Calculated properties

r2SCAN + spin-orbit coupling gives mobile holes (h⁺) in K$_{5}$CuSb$_{2}$ (R$\bar{3}$m, No. 166) (remark: The undoped crystal's own electrons and holes change the coefficient by 10 μV/K or more up to 10¹⁸ per cm³ at 900 K, and the second set's often at heavier doping and lower temperature too. Those values hang on the gap, and on giving electrons and holes the same relaxation time. r2SCAN usually makes a gap too narrow. HSE06 gives these bands a gap of 1.34 eV) a Seebeck coefficient (1e+18 cm⁻³ doping, 600 K) of 687 μV K⁻¹, a Seebeck coefficient (1e+19 cm⁻³ doping, 600 K) of 490 μV K⁻¹, a Seebeck coefficient (1e+20 cm⁻³ doping, 600 K) of 300 μV K⁻¹ and a Seebeck coefficient (1e+21 cm⁻³ doping, 600 K) of 144 μV K⁻¹.

HSE06 + spin-orbit coupling gives mobile electrons in Cu$_{2}$InGaO$_{4}$ (P$\bar{3}$m1, No. 164) a Seebeck coefficient (1e+18 cm⁻³ doping, 600 K) of -480 μV K⁻¹, a Seebeck coefficient (1e+19 cm⁻³ doping, 600 K) of -285 μV K⁻¹ and a Seebeck coefficient (1e+20 cm⁻³ doping, 600 K) of -115 μV K⁻¹.

HSE06 + spin-orbit coupling gives mobile holes (h⁺) in TiO$_{2}$(B) (remark: The holes are so heavy that they may hop rather than move in bands, which the calculation assumes) a Seebeck coefficient (1e+18 cm⁻³ doping, 600 K) of 843 μV K⁻¹, a Seebeck coefficient (1e+19 cm⁻³ doping, 600 K) of 644 μV K⁻¹, a Seebeck coefficient (1e+20 cm⁻³ doping, 600 K) of 446 μV K⁻¹ and a Seebeck coefficient (1e+21 cm⁻³ doping, 600 K) of 252 μV K⁻¹.

r2SCAN + spin-orbit coupling predicts that mobile electrons in AgPSe$_{3}$F$_{6}$ (C2/m, No. 12) has a Seebeck coefficient (1e+18 cm⁻³ doping, 600 K) of -690 μV K⁻¹, a Seebeck coefficient (1e+19 cm⁻³ doping, 600 K) of -491 μV K⁻¹, a Seebeck coefficient (1e+20 cm⁻³ doping, 600 K) of -294 μV K⁻¹ and a Seebeck coefficient (1e+21 cm⁻³ doping, 600 K) of -106 μV K⁻¹.

r2SCAN + spin-orbit coupling predicts that mobile electrons in Mg$_{2}$SiO$_{4}$ (Cmc2$_{1}$, No. 36) has a Seebeck coefficient (1e+18 cm⁻³ doping, 600 K) of -462 μV K⁻¹, a Seebeck coefficient (1e+19 cm⁻³ doping, 600 K) of -268 μV K⁻¹ and a Seebeck coefficient (1e+20 cm⁻³ doping, 600 K) of -103 μV K⁻¹.

r2SCAN + spin-orbit coupling gives mobile holes (h⁺) in SrTaAsO$_{6}$ (P312, No. 149) (remark: The holes are so heavy that they may hop rather than move in bands, which the calculation assumes) a Seebeck coefficient (1e+18 cm⁻³ doping, 600 K) of 853 μV K⁻¹, a Seebeck coefficient (1e+19 cm⁻³ doping, 600 K) of 655 μV K⁻¹, a Seebeck coefficient (1e+20 cm⁻³ doping, 600 K) of 456 μV K⁻¹ and a Seebeck coefficient (1e+21 cm⁻³ doping, 600 K) of 258 μV K⁻¹.

r2SCAN + spin-orbit coupling gives mobile electrons in PrBr$_{3}$ (P6$_{3}$/m, No. 176) a Seebeck coefficient (1e+18 cm⁻³ doping, 600 K) of -662 μV K⁻¹, a Seebeck coefficient (1e+19 cm⁻³ doping, 600 K) of -464 μV K⁻¹, a Seebeck coefficient (1e+20 cm⁻³ doping, 600 K) of -278 μV K⁻¹ and a Seebeck coefficient (1e+21 cm⁻³ doping, 600 K) of -141 μV K⁻¹.

HSE06 + spin-orbit coupling predicts that mobile electrons in baddeleyite-type NbON (P2$_{1}$/c, No. 14) has a Seebeck coefficient (1e+18 cm⁻³ doping, 600 K) of -690 μV K⁻¹, a Seebeck coefficient (1e+19 cm⁻³ doping, 600 K) of -493 μV K⁻¹, a Seebeck coefficient (1e+20 cm⁻³ doping, 600 K) of -306 μV K⁻¹ and a Seebeck coefficient (1e+21 cm⁻³ doping, 600 K) of -162 μV K⁻¹.

HSE06 + spin-orbit coupling gives mobile electrons in HfS$_{2}$ (Fd$\bar{3}$m, No. 227) a Seebeck coefficient (1e+18 cm⁻³ doping, 600 K) of -515 μV K⁻¹, a Seebeck coefficient (1e+19 cm⁻³ doping, 600 K) of -319 μV K⁻¹, a Seebeck coefficient (1e+20 cm⁻³ doping, 600 K) of -144 μV K⁻¹ and a Seebeck coefficient (1e+21 cm⁻³ doping, 600 K) of -48 μV K⁻¹.

HSE06 + spin-orbit coupling predicts that mobile holes (h⁺) in LiScS$_{2}$ (R$\bar{3}$m, No. 166) has a Seebeck coefficient (1e+18 cm⁻³ doping, 600 K) of 685 μV K⁻¹, a Seebeck coefficient (1e+19 cm⁻³ doping, 600 K) of 487 μV K⁻¹, a Seebeck coefficient (1e+20 cm⁻³ doping, 600 K) of 295 μV K⁻¹ and a Seebeck coefficient (1e+21 cm⁻³ doping, 600 K) of 123 μV K⁻¹.

r2SCAN + spin-orbit coupling gives mobile electrons in CaGeO$_{3}$ perovskite (Pnma, No. 62) a Seebeck coefficient (1e+18 cm⁻³ doping, 600 K) of -496 μV K⁻¹, a Seebeck coefficient (1e+19 cm⁻³ doping, 600 K) of -300 μV K⁻¹ and a Seebeck coefficient (1e+20 cm⁻³ doping, 600 K) of -126 μV K⁻¹.

r2SCAN + spin-orbit coupling predicts that holes in rock-salt BaTe (Fm-3m) has a Seebeck coefficient (1e+18 cm⁻³ doping, 600 K) of 587 μV K⁻¹, a Seebeck coefficient (1e+19 cm⁻³ doping, 600 K) of 390 μV K⁻¹, a Seebeck coefficient (1e+20 cm⁻³ doping, 600 K) of 205 μV K⁻¹ and a Seebeck coefficient (1e+21 cm⁻³ doping, 600 K) of 92 μV K⁻¹.

HSE06 + spin-orbit coupling predicts that mobile electrons in Sr$_{2}$PdO$_{3}$ (Immm, No. 71) has a Seebeck coefficient (1e+18 cm⁻³ doping, 600 K) of -672 μV K⁻¹, a Seebeck coefficient (1e+19 cm⁻³ doping, 600 K) of -473 μV K⁻¹, a Seebeck coefficient (1e+20 cm⁻³ doping, 600 K) of -276 μV K⁻¹ and a Seebeck coefficient (1e+21 cm⁻³ doping, 600 K) of -88 μV K⁻¹.

HSE06 + spin-orbit coupling predicts that mobile electrons in SrSi$_{7}$P$_{10}$ (P1, No. 1) has a Seebeck coefficient (1e+18 cm⁻³ doping, 600 K) of -548 μV K⁻¹, a Seebeck coefficient (1e+19 cm⁻³ doping, 600 K) of -354 μV K⁻¹, a Seebeck coefficient (1e+20 cm⁻³ doping, 600 K) of -186 μV K⁻¹ and a Seebeck coefficient (1e+21 cm⁻³ doping, 600 K) of -69 μV K⁻¹.

r2SCAN + spin-orbit coupling predicts that mobile holes (h⁺) in Sr$_{5}$Se$_{4}$S (I4/mmm, No. 139) has a Seebeck coefficient (1e+18 cm⁻³ doping, 600 K) of 592 μV K⁻¹, a Seebeck coefficient (1e+19 cm⁻³ doping, 600 K) of 394 μV K⁻¹, a Seebeck coefficient (1e+20 cm⁻³ doping, 600 K) of 206 μV K⁻¹ and a Seebeck coefficient (1e+21 cm⁻³ doping, 600 K) of 78 μV K⁻¹.

r2SCAN + spin-orbit coupling gives mobile electrons in K$_{2}$P$_{3}$ (Fmmm, No. 69) (remark: The undoped crystal's own electrons and holes change the coefficient by 10 μV/K or more up to 10¹⁸ per cm³ at 900 K, and the second set's often at heavier doping and lower temperature too. Those values hang on the gap, and on giving electrons and holes the same relaxation time. r2SCAN usually makes a gap too narrow. HSE06 gives these bands a gap of 1.28 eV) a Seebeck coefficient (1e+18 cm⁻³ doping, 600 K) of -570 μV K⁻¹, a Seebeck coefficient (1e+19 cm⁻³ doping, 600 K) of -374 μV K⁻¹, a Seebeck coefficient (1e+20 cm⁻³ doping, 600 K) of -195 μV K⁻¹ and a Seebeck coefficient (1e+21 cm⁻³ doping, 600 K) of -98 μV K⁻¹.

r2SCAN + spin-orbit coupling predicts that mobile holes (h⁺) in Ca$_{3}$(BH$_{4}$)$_{3}$(BO$_{3}$) (Cmc2$_{1}$, No. 36) has a Seebeck coefficient (1e+18 cm⁻³ doping, 600 K) of 713 μV K⁻¹, a Seebeck coefficient (1e+19 cm⁻³ doping, 600 K) of 515 μV K⁻¹, a Seebeck coefficient (1e+20 cm⁻³ doping, 600 K) of 318 μV K⁻¹ and a Seebeck coefficient (1e+21 cm⁻³ doping, 600 K) of 128 μV K⁻¹.

HSE06 hybrid DFT gives mobile electrons in LiTbO$_{2}$ (Pnma, No. 62) a Seebeck coefficient (1e+18 cm⁻³ doping, 600 K) of -645 μV K⁻¹, a Seebeck coefficient (1e+19 cm⁻³ doping, 600 K) of -447 μV K⁻¹, a Seebeck coefficient (1e+20 cm⁻³ doping, 600 K) of -256 μV K⁻¹ and a Seebeck coefficient (1e+21 cm⁻³ doping, 600 K) of -100 μV K⁻¹.

HSE06 + spin-orbit coupling predicts that mobile electrons in HfZr$_{2}$Ni$_{4}$Sb$_{4}$ (I$\bar{4}$2m, No. 121) has a Seebeck coefficient (1e+18 cm⁻³ doping, 600 K) of -628 μV K⁻¹, a Seebeck coefficient (1e+19 cm⁻³ doping, 600 K) of -435 μV K⁻¹, a Seebeck coefficient (1e+20 cm⁻³ doping, 600 K) of -244 μV K⁻¹ and a Seebeck coefficient (1e+21 cm⁻³ doping, 600 K) of -88 μV K⁻¹.

HSE06 hybrid DFT gives holes in Rb2LiDyBr6 (Fm-3m) a Seebeck coefficient (1e+18 cm⁻³ doping, 600 K) of 764 μV K⁻¹, a Seebeck coefficient (1e+19 cm⁻³ doping, 600 K) of 566 μV K⁻¹, a Seebeck coefficient (1e+20 cm⁻³ doping, 600 K) of 368 μV K⁻¹ and a Seebeck coefficient (1e+21 cm⁻³ doping, 600 K) of 171 μV K⁻¹.

HSE06 + spin-orbit coupling gives mobile electrons in 413 MAX phase AlTi$_{4}$N$_{3}$ a Seebeck coefficient (1e+18 cm⁻³ doping, 600 K) of -15 μV K⁻¹, a Seebeck coefficient (1e+19 cm⁻³ doping, 600 K) of -16 μV K⁻¹, a Seebeck coefficient (1e+20 cm⁻³ doping, 600 K) of -18 μV K⁻¹ and a Seebeck coefficient (1e+21 cm⁻³ doping, 600 K) of -47 μV K⁻¹.

HSE06 + spin-orbit coupling gives mobile holes (h⁺) in W$_{3}$MoSe$_{6}$S$_{2}$ (P3m1, No. 156) a Seebeck coefficient (1e+18 cm⁻³ doping, 600 K) of 552 μV K⁻¹, a Seebeck coefficient (1e+19 cm⁻³ doping, 600 K) of 357 μV K⁻¹, a Seebeck coefficient (1e+20 cm⁻³ doping, 600 K) of 171 μV K⁻¹ and a Seebeck coefficient (1e+21 cm⁻³ doping, 600 K) of 55 μV K⁻¹.

r2SCAN + spin-orbit coupling gives mobile holes (h⁺) in PdSeO$_{3}$ (C2/m, No. 12) (remark: The undoped crystal's own electrons and holes change the coefficient by 10 μV/K or more up to 10¹⁸ per cm³ at 600 K and up to 10¹⁹ at 900 K, and the second set's often at heavier doping and lower temperature too. Those values, of which some even have their sign reversed, hang on the gap, and on giving electrons and holes the same relaxation time. r2SCAN usually makes a gap too narrow. HSE06 gives these bands a gap of 2.18 eV) a Seebeck coefficient (1e+18 cm⁻³ doping, 600 K) of 502 μV K⁻¹, a Seebeck coefficient (1e+19 cm⁻³ doping, 600 K) of 529 μV K⁻¹, a Seebeck coefficient (1e+20 cm⁻³ doping, 600 K) of 334 μV K⁻¹ and a Seebeck coefficient (1e+21 cm⁻³ doping, 600 K) of 144 μV K⁻¹.

HSE06 + spin-orbit coupling gives electrons in LaAgSnTe3 (P21/m) a Seebeck coefficient (1e+18 cm⁻³ doping, 600 K) of -611 μV K⁻¹, a Seebeck coefficient (1e+19 cm⁻³ doping, 600 K) of -415 μV K⁻¹, a Seebeck coefficient (1e+20 cm⁻³ doping, 600 K) of -229 μV K⁻¹ and a Seebeck coefficient (1e+21 cm⁻³ doping, 600 K) of -72 μV K⁻¹.

r2SCAN + spin-orbit coupling gives electrons in ZrPtGe (Pnma) (remark: The undoped crystal's own electrons and holes change the coefficient by 10 μV/K or more up to 10²⁰ per cm³ at 300 K, up to 10²⁰ at 600 K and up to 10²¹ at 900 K, and the second set's often at heavier doping and lower temperature too. Those values hang on the overlap, and on giving electrons and holes the same relaxation time. HSE06 gives these bands no gap) a Seebeck coefficient (1e+18 cm⁻³ doping, 600 K) of -21 μV K⁻¹, a Seebeck coefficient (1e+19 cm⁻³ doping, 600 K) of -23 μV K⁻¹, a Seebeck coefficient (1e+20 cm⁻³ doping, 600 K) of -37 μV K⁻¹ and a Seebeck coefficient (1e+21 cm⁻³ doping, 600 K) of -58 μV K⁻¹.

HSE06 + spin-orbit coupling gives mobile electrons in AgGeSbO$_{5}$ (C2/c, No. 15) a Seebeck coefficient (1e+18 cm⁻³ doping, 600 K) of -436 μV K⁻¹, a Seebeck coefficient (1e+19 cm⁻³ doping, 600 K) of -243 μV K⁻¹ and a Seebeck coefficient (1e+20 cm⁻³ doping, 600 K) of -87 μV K⁻¹.

HSE06 + spin-orbit coupling predicts that holes in In2Ge2O7 (Fd-3m) has a Seebeck coefficient (1e+18 cm⁻³ doping, 600 K) of 851 μV K⁻¹, a Seebeck coefficient (1e+19 cm⁻³ doping, 600 K) of 653 μV K⁻¹, a Seebeck coefficient (1e+20 cm⁻³ doping, 600 K) of 454 μV K⁻¹ and a Seebeck coefficient (1e+21 cm⁻³ doping, 600 K) of 254 μV K⁻¹.

r2SCAN + spin-orbit coupling gives mobile electrons in ZrRhP (Pnma, No. 62) (remark: The undoped crystal's own electrons and holes change the coefficient by 10 μV/K or more up to 10²⁰ per cm³ at 300 K, up to 10²⁰ at 600 K and up to 10²¹ at 900 K, and the second set's often at heavier doping and lower temperature too. Those values, of which some even have their sign reversed, hang on the overlap, and on giving electrons and holes the same relaxation time. r2SCAN can close a real gap. HSE06 gives these bands no gap) a Seebeck coefficient (1e+18 cm⁻³ doping, 600 K) of 0 μV K⁻¹, a Seebeck coefficient (1e+19 cm⁻³ doping, 600 K) of -2 μV K⁻¹, a Seebeck coefficient (1e+20 cm⁻³ doping, 600 K) of -18 μV K⁻¹ and a Seebeck coefficient (1e+21 cm⁻³ doping, 600 K) of -43 μV K⁻¹.

HSE06 + spin-orbit coupling predicts that mobile holes (h⁺) in AgSO$_{3}$F (P2$_{1}$, No. 4) has a Seebeck coefficient (1e+18 cm⁻³ doping, 600 K) of 757 μV K⁻¹, a Seebeck coefficient (1e+19 cm⁻³ doping, 600 K) of 559 μV K⁻¹, a Seebeck coefficient (1e+20 cm⁻³ doping, 600 K) of 360 μV K⁻¹ and a Seebeck coefficient (1e+21 cm⁻³ doping, 600 K) of 160 μV K⁻¹.

r2SCAN + spin-orbit coupling predicts that mobile electrons in Li$_{3}$VO$_{4}$·6H$_{2}$O (R3, No. 146) (remark: The electrons are so heavy that they may hop rather than move in bands, which the calculation assumes) has a Seebeck coefficient (1e+18 cm⁻³ doping, 600 K) of -825 μV K⁻¹, a Seebeck coefficient (1e+19 cm⁻³ doping, 600 K) of -626 μV K⁻¹, a Seebeck coefficient (1e+20 cm⁻³ doping, 600 K) of -427 μV K⁻¹ and a Seebeck coefficient (1e+21 cm⁻³ doping, 600 K) of -225 μV K⁻¹.

HSE06 hybrid DFT gives mobile electrons in Sm$_{4}$N$_{2}$S$_{3}$ (C2/m, No. 12) a Seebeck coefficient (1e+18 cm⁻³ doping, 600 K) of -638 μV K⁻¹, a Seebeck coefficient (1e+19 cm⁻³ doping, 600 K) of -440 μV K⁻¹, a Seebeck coefficient (1e+20 cm⁻³ doping, 600 K) of -242 μV K⁻¹ and a Seebeck coefficient (1e+21 cm⁻³ doping, 600 K) of -56 μV K⁻¹.

HSE06 + spin-orbit coupling gives mobile holes (h⁺) in 19H-SiC a Seebeck coefficient (1e+20 cm⁻³ doping, 600 K) of 304 μV K⁻¹ and a Seebeck coefficient (1e+21 cm⁻³ doping, 600 K) of 122 μV K⁻¹.